Zn₆MgS₃Te₄ in Cm, tellurium-site iodine (ITe) (site 3 of 4), 1/12 substitution by r2SCAN+D3(BJ) (remark: doubtful) => substitution energy 1.19 eV
CaSiN2 in I-42d, Bi substituting for Si, 1 in 16 by HSE => substitution energy 7.62 eV
Ba2BiTaO6 in R-3, Co substituting for Bi, 1 in 4 by r2SCAN+rVV10 (remark: doubtful) => substitution energy 0.85 eV
intermetallic CoAg₂Al₂ in I4mm, aluminum-site indium (InAl) (12-fold site), 1/10 substitution by TM (remark: doubtful: it includes the strain energy of another functional's geometry) => substitution energy 0.27 eV